DFT results

r2SCAN+SOC gives a neutral Sc vacancy (site 1 of 3) in Sc4TeSe3 [Pmmm] (32-atom cell, from the pure elements) (remark: doubtful: it includes the strain energy of another functional's geometry) a defect formation energy of 0.0 eV.